{"compound": "breaking of the Si-O bond of Si(OH)3-OH by acid hydrolysis with H3O⁺ as the aqueous etchant", "system": "4 further explicit waters, etchant at 1 mol/L, associative path", "method": "ωB97M-V/C-PCM//B3LYP-D4", "remark": "this method missed its lab check; the change with temperature is unreliable; probably too high, as the hydronium must stay beside the bond", "per-bond log10 TST rate (rate in s⁻¹) for 1 M etchant at T = 80 °C": 0.5, "per-bond log10 TST rate (rate in s⁻¹) for 1 M etchant at T = 160 °C": 0.8}
{"compound": "Ge–O bond cleavage in Ge(OH)3-OGe(OH)3 (a cluster model of GeO2) by HF2⁻ in aqueous solution", "system": "4 further explicit waters, etchant at 1 mol/L, associative path", "method": "LC-ωPBE-D3(BJ)/SMD//B3LYP-D4", "remark": "this method missed its lab check; the change with temperature is unreliable", "per-bond log10 TST rate (rate in s⁻¹) for 1 M etchant at T = 80 °C": 6.9}
{"compound": "the aqueous cleavage of the Zn-Te bond of Zn(OH)(H2O)2-TeH (a cluster model of ZnTe) by H3PO4", "system": "3 further explicit waters, etchant at 1 mol/L, a path on which the metal first binds the new group", "method": "r2SCAN-D4/SMD//B3LYP-D4", "remark": "this method missed its lab check; the change with temperature is unreliable; the metal has fewer neighbors than in many solids, so may react far more easily than its film; the metal may hold too few waters; ωB97M-V's barriers on metals are below measured ones", "per-bond log10 TST rate (rate in s⁻¹) for 1 M etchant at T = 80 °C": 6.0, "per-bond log10 TST rate (rate in s⁻¹) for 1 M etchant at T = 160 °C": 7.2}
{"compound": "silicon–hydrogen bond cleavage by the NH2O⁻ ion in water for silicon modeled as a Si(SiH3)(OH)2-H cluster", "system": "3 further explicit waters, etchant at 1 mol/L, associative path", "method": "r2SCAN-D4/SMD//B3LYP-D4", "remark": "this method missed its lab check; the change with temperature is unreliable; a lower path may exist", "per-bond log10 TST rate (rate in s⁻¹) for 1 M etchant at T = 80 °C": 3.4}
{"compound": "reaction of HF with Zr(OH)F2–OZr(OH)3 (model compound for ZrO2) that cleaves the Zr–O linkage in aqueous solution", "system": "3 further explicit waters, etchant at 1 mol/L, a path on which the metal first binds the new group", "method": "r2SCAN-D4/SMD//B3LYP-D4", "remark": "this method missed its lab check; the change with temperature is unreliable; the metal has fewer neighbors than in many solids, so may react far more easily than its film; the metal may hold too few waters; ωB97M-V's barriers on metals are below measured ones; forms with a further bridge, which can be much lower, were left out", "per-bond log10 TST rate (rate in s⁻¹) for 1 M etchant at T = 80 °C": 5.4}
{"compound": "reaction of H3PO4 with Si(OH)F2–OSiH3 (model compound for SiO2) that cleaves the Si–O linkage in aqueous solution", "system": "2 further explicit waters, etchant at 1 mol/L, associative path", "method": "ωB97M-V/C-PCM//B3LYP-D4", "remark": "this method missed its lab check; the change with temperature is unreliable", "per-bond log10 TST rate (rate in s⁻¹) for 1 M etchant at T = 80 °C": 4.1, "per-bond log10 TST rate (rate in s⁻¹) for 1 M etchant at T = 160 °C": 3.9}
{"compound": "cleavage of the Si-N bond in Si(NH2)(OH)2-NH2 (Si3N4 cluster model) by aqueous HF in the presence of HCl", "system": "3 further explicit waters, etchant at 1 mol/L, its parts already together, associative path", "method": "r2SCAN-D4/SMD//B3LYP-D4", "remark": "this method missed its lab check; the change with temperature is unreliable; ωB97M-V's Si-N barriers are far below those from measured etch rates", "log10 of the Eyring rate constant per bond (s⁻¹) at 80 °C and 1 M preassociated etchant": 7.1}
{"compound": "the aqueous cleavage of the Ti-N bond of Ti(OH)3-NHTi(OH)3 (a cluster model of the oxidised surface of a nitride of Ti) by oxalic acid", "system": "3 further explicit waters, etchant at 1 mol/L, a path on which the metal first binds the new group", "method": "LC-ωPBE-D3(BJ)/SMD//B3LYP-D4", "remark": "this method missed its lab check; the change with temperature is unreliable; the metal has fewer neighbors than in many solids, so may react far more easily than its film; the metal may hold too few waters; ωB97M-V's barriers on metals are below measured ones; forms with a further bridge, which can be much lower, were left out", "per-bond log10 TST rate (rate in s⁻¹) for 1 M etchant at T = 80 °C": 7.9}
{"compound": "Si–C scission (cluster: Si(CH3)(OH)2-CH3, model for: low-k OSG, etchant: aq. HF2⁻)", "system": "3 further explicit waters, etchant at 1 mol/L, associative path", "method": "ωB97M-V/C-PCM//B3LYP-D4", "remark": "this method missed its lab check; the change with temperature is unreliable", "per-bond log10 TST rate (rate in s⁻¹) for 1 M etchant at T = 80 °C": -11.6}
{"compound": "aqueous cleavage of the Ge-Ge bond of Ge(OH)2-Ge on an edge of a ten-atom cage cut from germanium and capped with H, as on a (100) face (a cluster model of germanium) by HF2⁻", "system": "3 further explicit waters, etchant at 1 mol/L, associative path", "method": "ωB97M-V/C-PCM//B3LYP-D4", "remark": "this method missed its lab check; the change with temperature is unreliable; ωB97M-V's barriers for Ge and SiGe are far above those from measured etch rates", "per-bond log10 TST rate (rate in s⁻¹) for 1 M etchant at T = 80 °C": -5.5}
{"compound": "Si-Si bond cleavage in SiH2F-SiH3 (a cluster model of silicon) by F⁻ in aqueous solution", "system": "3 further explicit waters, etchant at 1 mol/L, associative path", "method": "DLPNO-CCSD(T)/CBS//B3LYP-D4 plus ωB97M-V/SMD solvation", "remark": "this method missed its lab check; the change with temperature is unreliable; rough, as its top isn't a saddle", "per-bond log10 TST rate (rate in s⁻¹) for 1 M etchant at T = 80 °C": 1.9}
{"compound": "F⁻-induced scission of the Sn–O bond of SnF3-OSi(OH)3 (a model cluster for Sn silicate) in water", "system": "3 further explicit waters, etchant at 1 mol/L, a path on which the metal first binds the new group", "method": "PBE0-D3(BJ)/SMD//B3LYP-D4", "remark": "this method missed its lab check; the change with temperature is unreliable; rough, as its top isn't a saddle; the metal has fewer neighbors than in many solids, so may react far more easily than its film; the metal may hold too few waters; ωB97M-V's barriers on metals are below measured ones; forms with a further bridge, which can be much lower, were left out", "per-bond log10 TST rate (rate in s⁻¹) for 1 M etchant at T = 80 °C": 3.5}
{"compound": "aqueous Si-C bond breaking by two HF etchant molecules in the Si(OSiH3)(OH)2-CH3 cluster model of low-k carbon-doped oxide", "system": "3 further explicit waters, etchant at 1 mol/L, its parts already together, associative path", "method": "LC-ωPBE-D3(BJ)/SMD//B3LYP-D4", "remark": "this method missed its lab check; the change with temperature is unreliable", "log10 of the Eyring rate constant per bond (s⁻¹) at 80 °C and 1 M preassociated etchant": -14.5}
{"compound": "the aqueous oxidation of the Ge-Ge bond of GeH(SiH3)2-GeH3 (a cluster model of SiGe) by peracetic acid", "system": "3 further explicit waters, etchant at 1 mol/L, one-step oxidation", "method": "r2SCAN-D4/SMD//B3LYP-D4", "remark": "this method missed its lab check; the change with temperature is unreliable; B3LYP-D4 and ωB97M-V disagree, so the saddle may be misplaced; ωB97M-V's barriers for Ge and SiGe are far above those from measured etch rates", "per-bond log10 TST rate (rate in s⁻¹) for 1 M etchant at T = 80 °C": -2.3}
{"compound": "Si–O bond-breaking step in the wet etching of SiO2 (modeled by the Si(OH)F2-OSiH3 cluster) by aqueous HF with H3PO4", "system": "3 further explicit waters, etchant at 1 mol/L, its parts already together, associative path", "method": "r2SCAN-D4/SMD//B3LYP-D4", "remark": "this method missed its lab check; the change with temperature is unreliable", "log10 of the Eyring rate constant per bond (s⁻¹) at 80 °C and 1 M preassociated etchant": 6.5, "log10 of the Eyring rate constant per bond (s⁻¹) at 160 °C and 1 M preassociated etchant": 5.9}
{"compound": "reaction of HCl with YCl2(H2O)–OY(OH)2(H2O) (model compound for Y2O3) that cleaves the Y–O linkage in aqueous solution", "system": "3 further explicit waters, etchant at 1 mol/L, its parts already together, a path on which the metal first binds the new group", "method": "LC-ωPBE-D3(BJ)/SMD//B3LYP-D4", "remark": "this method missed its lab check; the change with temperature is unreliable; the metal has fewer neighbors than in many solids, so may react far more easily than its film; the metal may hold too few waters; ωB97M-V's barriers on metals are below measured ones; forms with a further bridge, which can be much lower, were left out", "log10 of the Eyring rate constant per bond (s⁻¹) at 80 °C and 1 M preassociated etchant": 5.8}
{"compound": "Ge(GeH3)F2-H + CH3CO3H reaction (Ge–H oxidation in water, Ge cluster model)", "system": "3 further explicit waters, etchant at 1 mol/L, multistep oxidation", "method": "PBE0-D3(BJ)/SMD//B3LYP-D4", "remark": "this method missed its lab check; the change with temperature is unreliable; ωB97M-V's barriers for Ge and SiGe are far above those from measured etch rates", "per-bond log10 TST rate (rate in s⁻¹) for 1 M etchant at T = 80 °C": -4.3}
{"compound": "Si-N bond breaking by H2PO4⁻ (aqueous, SiO_xN_y cluster model Si(OSiH3)2(NH2)-NHSiH3)", "system": "3 further explicit waters, etchant at 1 mol/L, associative path", "method": "PBE0-D3(BJ)/SMD//B3LYP-D4", "remark": "this method missed its lab check; the change with temperature is unreliable; probably overstates the barrier, as another protonated group would leave first; ωB97M-V's Si-N barriers are far below those from measured etch rates", "per-bond log10 TST rate (rate in s⁻¹) for 1 M etchant at T = 80 °C": 5.2, "per-bond log10 TST rate (rate in s⁻¹) for 1 M etchant at T = 160 °C": 4.6}
{"compound": "Hf-N cleavage by F⁻(aq) in Hf(OH)3-NHHf(OH)3 (oxidized Hf nitride surface, cluster model)", "system": "3 further explicit waters, etchant at 1 mol/L, a path on which the metal first binds the new group", "method": "ωB97M-V/C-PCM//B3LYP-D4", "remark": "this method missed its lab check; the change with temperature is unreliable; the metal has fewer neighbors than in many solids, so may react far more easily than its film; the metal may hold too few waters; ωB97M-V's barriers on metals are below measured ones; forms with a further bridge, which can be much lower, were left out", "per-bond log10 TST rate (rate in s⁻¹) for 1 M etchant at T = 80 °C": 3.0}
{"compound": "Si–Cl bond scission by HF2⁻(aq) in the Si(SiH3)3–Cl cluster representing a halogen-etched Si surface", "system": "4 further explicit waters, etchant at 1 mol/L, associative path", "method": "LC-ωPBE-D3(BJ)/SMD//B3LYP-D4", "remark": "this method missed its lab check; the change with temperature is unreliable; rough, as its top isn't a saddle", "per-bond log10 TST rate (rate in s⁻¹) for 1 M etchant at T = 80 °C": 7.1}
{"compound": "the aqueous cleavage of the Zr-O bond of ZrF3-OZr(OH)3 (a cluster model of ZrO2) by acid hydrolysis with H3O⁺", "system": "3 further explicit waters, etchant at 1 mol/L, hydrolysis", "method": "r2SCAN-D4/SMD//B3LYP-D4", "remark": "this method missed its lab check; the change with temperature is unreliable; the metal has fewer neighbors than in many solids, so may react far more easily than its film; the metal may hold too few waters; ωB97M-V's barriers on metals are below measured ones; forms with a further bridge, which can be much lower, were left out", "per-bond log10 TST rate (rate in s⁻¹) for 1 M etchant at T = 80 °C": 4.5, "per-bond log10 TST rate (rate in s⁻¹) for 1 M etchant at T = 160 °C": 6.1}
{"compound": "reaction of HCl with GaCl2(H2O)–NH2 (model compound for GaN) that cleaves the Ga–N linkage in aqueous solution", "system": "3 further explicit waters, etchant at 1 mol/L, its parts already together, a path on which the metal first binds the new group", "method": "r2SCAN-D4/SMD//B3LYP-D4", "remark": "this method missed its lab check; the change with temperature is unreliable; the metal has fewer neighbors than in many solids, so may react far more easily than its film; the metal may hold too few waters; ωB97M-V's barriers on metals are below measured ones", "log10 of the Eyring rate constant per bond (s⁻¹) at 80 °C and 1 M preassociated etchant": 6.7}
{"compound": "the aqueous oxidation of the Ge-H bond of Ge(GeH3)2(OH)-H (a cluster model of germanium) by HO2⁻", "system": "3 further explicit waters, etchant at 1 mol/L, one-step oxidation", "method": "LC-ωPBE-D3(BJ)/SMD//B3LYP-D4", "remark": "this method missed its lab check; the change with temperature is unreliable; ωB97M-V's barriers for Ge and SiGe are far above those from measured etch rates", "per-bond log10 TST rate (rate in s⁻¹) for 1 M etchant at T = 80 °C": -9.5}
{"compound": "the aqueous oxidation of the Ge-H bond of Ge(GeH3)3-H (a cluster model of germanium) by peracetic acid with HF", "system": "3 further explicit waters, etchant at 1 mol/L, its parts already together, one-step oxidation", "method": "PBE0-D3(BJ)/SMD//B3LYP-D4", "remark": "this method missed its lab check; the change with temperature is unreliable; B3LYP-D4 and ωB97M-V disagree, so the saddle may be misplaced; ωB97M-V's barriers for Ge and SiGe are far above those from measured etch rates", "log10 of the Eyring rate constant per bond (s⁻¹) at 80 °C and 1 M preassociated etchant": -1.4}
{"compound": "F⁻ attack on a MoO2(OH)-OMoO2OH cluster representing MoO3 with Mo–O bond rupture in aqueous medium", "system": "6 further explicit waters, etchant at 1 mol/L, a path on which the metal first binds the new group", "method": "r2SCAN-D4/SMD//B3LYP-D4", "remark": "this method missed its lab check; the change with temperature is unreliable; rough, as its top isn't a saddle; the metal has fewer neighbors than in many solids, so may react far more easily than its film; the metal may hold too few waters; ωB97M-V's barriers on metals are below measured ones; forms with a further bridge, which can be much lower, were left out", "per-bond log10 TST rate (rate in s⁻¹) for 1 M etchant at T = 80 °C": 8.3}
{"compound": "F⁻ attack on a ScF2(H2O)-NHSc(OH)2(H2O) cluster representing ScN with Sc–N bond rupture in aqueous medium", "system": "3 further explicit waters, etchant at 1 mol/L, a path on which the metal first binds the new group", "method": "LC-ωPBE-D3(BJ)/SMD//B3LYP-D4", "remark": "this method missed its lab check; the change with temperature is unreliable; the metal has fewer neighbors than in many solids, so may react far more easily than its film; the metal may hold too few waters; ωB97M-V's barriers on metals are below measured ones; forms with a further bridge, which can be much lower, were left out", "per-bond log10 TST rate (rate in s⁻¹) for 1 M etchant at T = 80 °C": 5.5}
{"compound": "aqueous-phase oxidation by H2O2 of the Si-H bond in silicon modeled as a SiH(SiH3)(OH)-H cluster", "system": "3 further explicit waters, etchant at 1 mol/L, multistep oxidation", "method": "ωB97M-V/C-PCM//B3LYP-D4", "remark": "this method missed its lab check; the change with temperature is unreliable", "per-bond log10 TST rate (rate in s⁻¹) for 1 M etchant at T = 80 °C": -7.9}
{"compound": "rupture of the Si–O linkage of Si(OH)3–OSi(CH3)3 by aqueous HF, as a cluster model of a silylated oxide or low-k film", "system": "3 further explicit waters, etchant at 1 mol/L, associative path", "method": "r2SCAN-D4/SMD//B3LYP-D4", "remark": "this method missed its lab check; the change with temperature is unreliable", "per-bond log10 TST rate (rate in s⁻¹) for 1 M etchant at T = 80 °C": 3.2}
{"compound": "the aqueous cleavage of the Si-N bond of SiF3-N(SiH3)2 (a cluster model of silicon nitride) by HF2⁻", "system": "2 further explicit waters, etchant at 1 mol/L, associative path", "method": "ωB97M-V/C-PCM//B3LYP-D4", "remark": "this method missed its lab check; the change with temperature is unreliable; ωB97M-V's Si-N barriers are far below those from measured etch rates", "per-bond log10 TST rate (rate in s⁻¹) for 1 M etchant at T = 80 °C": 4.6}
{"compound": "F⁻ attack on a Ti(OH)3-OTi(OH)3 cluster representing TiO2 with Ti–O bond rupture in aqueous medium", "system": "3 further explicit waters, etchant at 1 mol/L, a path on which the metal first binds the new group", "method": "PBE0-D3(BJ)/SMD//B3LYP-D4", "remark": "this method missed its lab check; the change with temperature is unreliable; the metal has fewer neighbors than in many solids, so may react far more easily than its film; the metal may hold too few waters; ωB97M-V's barriers on metals are below measured ones; forms with a further bridge, which can be much lower, were left out", "per-bond log10 TST rate (rate in s⁻¹) for 1 M etchant at T = 80 °C": 3.6}
{"compound": "the aqueous oxidation of the Ge-Si bond of GeH(SiH3)(OH)-SiH3 (a cluster model of SiGe) by H2O2 with HF", "system": "3 further explicit waters, etchant at 1 mol/L, its parts already together, multistep oxidation", "method": "LC-ωPBE-D3(BJ)/SMD//B3LYP-D4", "remark": "this method missed its lab check; the change with temperature is unreliable; ωB97M-V's barriers for Ge and SiGe are far above those from measured etch rates", "log10 of the Eyring rate constant per bond (s⁻¹) at 80 °C and 1 M preassociated etchant": -6.0}
{"compound": "Si–Ge bond oxidation reaction between SiH2(OH)-GeH3 (cluster representation of SiGe) and the aqueous H2O2/HCl system", "system": "3 further explicit waters, etchant at 1 mol/L, its parts already together, multistep oxidation", "method": "r2SCAN-D4/SMD//B3LYP-D4", "remark": "this method missed its lab check; the change with temperature is unreliable; ωB97M-V's barriers for Ge and SiGe are far above those from measured etch rates", "log10 of the Eyring rate constant per bond (s⁻¹) at 80 °C and 1 M preassociated etchant": 4.7}